Calculated properties

tetragonal SrAuZn₂Ga (space group I4mm) | DFT-HSE06 | ΔEf: -0.43 eV/atom
monoclinic C₆Br₄S₄ (space group P2₁/c) | rVV10 | ΔEf: 0.17 eV/atom